First-principles data

Calculations on a zinc-site vacancy in monoclinic ZnAs2 (4e site (0.08, 0.25, 0.39)) with r2SCAN with HSE06 band edges (remark: further charges may be stable) yield a N_unpaired (q = 0) of 0.00, a N_unpaired (q = -1) of 1 and a N_unpaired (q = -2) of 0.00.
With r2SCAN with HSE06 band edges, we obtain for a carbon-on-oxygen substitution in silver oxide (Ag2O3) (space group Fdd2) (16b position, fractional coordinates 0.02, 0.33, 0.12) a N_unpaired (q = +2) of 0.00, a N_unpaired (q = +1) of 1, a N_unpaired (q = 0) of 0.00 and a N_unpaired (q = -1) of 1.